Simulation summary

Mg6Rh2Au in P-3m1 | DFT (r2SCAN) | number of electrons in occupied 4d states per Rh atom 9.0 | centroid of the occupied Rh 4d PDOS (EF = 0) -2.05 eV | number of electrons in occupied 5d states per Au atom 9.8 | centroid of the occupied Au 5d PDOS (EF = 0) -5.43 eV
Cs2CdFe(CN)6 in Fm-3m | DFT (r2SCAN) | number of electrons in occupied 2p states per C atom 2.5 | occupied C 2p band centre relative to the VBM -3.88 eV | number of electrons in occupied 2p states per N atom 3.8 | occupied N 2p band centre relative to the VBM -3.55 eV
Ti4AuAlC2 in P-6m2 | DFT (r2SCAN) | number of electrons in occupied 3d states per Ti atom 2.8 | centroid of the occupied Ti 3d PDOS (EF = 0) -2.28 eV | number of electrons in occupied 5d states per Au atom 9.6 | centroid of the occupied Au 5d PDOS (EF = 0) -4.78 eV | number of electrons in occupied 3p states per Al atom 2.4 | centroid of the occupied Al 3p PDOS (EF = 0) -2.49 eV
Ba2Ir2As2N in P-1 | DFT (r2SCAN) | number of electrons in occupied 5p states per Ba atom 5.9 | centroid of the occupied Ba 5p PDOS (EF = 0) -13.86 eV | number of electrons in occupied 5d states per Ir atom 7.8 | centroid of the occupied Ir 5d PDOS (EF = 0) -3.53 eV | number of electrons in occupied 4s states per As atom 1.7 | centroid of the occupied As 4s PDOS (EF = 0) -11.66 eV
Cr2Se3 in P-1 | DFT (r2SCAN) | number of electrons in occupied 3d states per Cr atom 4.7 | centroid of the occupied Cr 3d PDOS (EF = 0) -2.34 eV | number of electrons in occupied 4p states per Se atom 4.6 | centroid of the occupied Se 4p PDOS (EF = 0) -3.10 eV
CaAu3AlSn in C2/c | DFT (r2SCAN) | number of electrons in occupied 5p states per Sn atom 3.0 | centroid of the occupied Sn 5p PDOS (EF = 0) -2.98 eV
CmZnPO in R-3m | DFT (r2SCAN) | Cm 6d PDOS per atom integrated over occupied states 1.5 | ε_6d − E_VBM (Cm, occupied states) -4.42 eV | Cm 5f PDOS per atom integrated over occupied states 7.1 | ε_5f − E_VBM (Cm, occupied states) -2.78 eV | number of electrons in occupied 3d states per Zn atom 10 | occupied Zn 3d band centre relative to the VBM -7.31 eV
Ba4LuIr3O12 in R-3m | DFT (r2SCAN) | number of electrons in occupied 5d states per Ir atom 6.6 | centroid of the occupied Ir 5d PDOS (EF = 0) -4.22 eV | number of electrons in occupied 2p states per O atom 5.0 | centroid of the occupied O 2p PDOS (EF = 0) -3.84 eV
CsLaHgTe3 in Cmcm | r²SCAN+rVV10 | number of electrons in occupied 5p states per Cs atom 6.0 | occupied Cs 5p band centre relative to the VBM -8.31 eV | number of electrons in occupied 5d states per La atom 1.9 | number of electrons in occupied 4f states per La atom 0.2 | occupied La 4f band centre relative to the VBM -0.84 eV | number of electrons in occupied 5d states per Hg atom 9.9
C28H12F4N4O2S2 in P-1 | r²SCAN+rVV10 | number of electrons in occupied 2p states per C atom 2.5 | occupied C 2p band centre relative to the VBM -5.58 eV | number of electrons in occupied 1s states per H atom 0.7 | occupied H 1s band centre relative to the VBM -5.76 eV | number of electrons in occupied 2p states per O atom 4.1 | occupied O 2p band centre relative to the VBM -4.60 eV
Pd7InSi2 in I4/mmm | DFT (r2SCAN) | number of electrons in occupied 3p states per Si atom 2.7 | centroid of the occupied Si 3p PDOS (EF = 0) -4.59 eV
KPbF3 in P213 | DFT (r2SCAN) | number of electrons in occupied 3p states per K atom 6.0 | occupied K 3p band centre relative to the VBM -11.35 eV | number of electrons in occupied 6s states per Pb atom 1.9 | occupied Pb 6s band centre relative to the VBM -4.84 eV | number of electrons in occupied 6p states per Pb atom 0.7 | occupied Pb 6p band centre relative to the VBM -3.31 eV
CsRb2GaBi2 in Ibam | r²SCAN+rVV10 | number of electrons in occupied 5p states per Cs atom 6.0 | occupied Cs 5p band centre relative to the VBM -10.18 eV | number of electrons in occupied 4p states per Rb atom 6.0 | occupied Rb 4p band centre relative to the VBM -12.23 eV | number of electrons in occupied 4s states per Ga atom 1.2 | occupied Ga 4s band centre relative to the VBM -5.68 eV
Sr3EuRhO6 in R-3c | DFT (r2SCAN) | number of electrons in occupied 2p states per O atom 5.1 | occupied O 2p band centre relative to the VBM -2.88 eV
TiTa3W4 in Immm | DFT (r2SCAN) | number of electrons in occupied 3d states per Ti atom 2.8 | centroid of the occupied Ti 3d PDOS (EF = 0) -1.35 eV | number of electrons in occupied 5d states per Ta atom 4.1 | centroid of the occupied Ta 5d PDOS (EF = 0) -1.95 eV | number of electrons in occupied 5d states per W atom 5.0 | centroid of the occupied W 5d PDOS (EF = 0) -2.27 eV
LaCu4Zn8 in I4/mmm | DFT (r2SCAN) | number of electrons in occupied 3d states per Zn atom 10 | centroid of the occupied Zn 3d PDOS (EF = 0) -7.49 eV
Fr2AgI5 in Fmmm | r²SCAN+rVV10 | number of electrons in occupied 4d states per Ag atom 9.9 | occupied Ag 4d band centre relative to the VBM -3.12 eV | number of electrons in occupied 5p states per I atom 5.4 | occupied I 5p band centre relative to the VBM -1.67 eV
Cs2MnPdBr6 in Fm-3m | r²SCAN+U+rVV10 | number of electrons in occupied 4p states per Br atom 5.6 | occupied Br 4p band centre relative to the VBM -1.89 eV
La4GaPS2 in P2/m | r²SCAN+rVV10 | number of electrons in occupied 5d states per La atom 2.0 | number of electrons in occupied 4f states per La atom 0.1 | centroid of the occupied La 4f PDOS (EF = 0) -2.06 eV | number of electrons in occupied 4s states per Ga atom 1.2 | centroid of the occupied Ga 4s PDOS (EF = 0) -5.40 eV | number of electrons in occupied 4p states per Ga atom 2.1
Mg3Ni9C2P in P-3m1 | DFT (r2SCAN) | number of electrons in occupied 3d states per Ni atom 8.9 | centroid of the occupied Ni 3d PDOS (EF = 0) -2.17 eV | number of electrons in occupied 2p states per C atom 3.6 | centroid of the occupied C 2p PDOS (EF = 0) -5.91 eV | number of electrons in occupied 3p states per P atom 4.1 | centroid of the occupied P 3p PDOS (EF = 0) -5.42 eV
C8H20N6NiS2 in P-1 | r²SCAN+rVV10 | number of electrons in occupied 1s states per H atom 0.6 | occupied H 1s band centre relative to the VBM -6.31 eV | number of electrons in occupied 3p states per S atom 4.4 | occupied S 3p band centre relative to the VBM -2.91 eV
Rb3Pb2PuS6 in C2/m | r²SCAN+rVV10 | number of electrons in occupied 4p states per Rb atom 6.0 | occupied Rb 4p band centre relative to the VBM -10.80 eV | number of electrons in occupied 6s states per Pb atom 1.9 | occupied Pb 6s band centre relative to the VBM -6.60 eV | number of electrons in occupied 6p states per Pb atom 1.5 | number of electrons in occupied 6d states per Pu atom 2.6
Mg3IrBi in Pmma | DFT (r2SCAN) | number of electrons in occupied 5d states per Ir atom 8.8 | centroid of the occupied Ir 5d PDOS (EF = 0) -2.06 eV | number of electrons in occupied 6s states per Bi atom 1.9 | centroid of the occupied Bi 6s PDOS (EF = 0) -11.14 eV | number of electrons in occupied 6p states per Bi atom 4.2 | centroid of the occupied Bi 6p PDOS (EF = 0) -2.89 eV
CsInO in Cmce | r²SCAN+rVV10 | number of electrons in occupied 2p states per O atom 5.1 | centroid of the occupied O 2p PDOS (EF = 0) -3.66 eV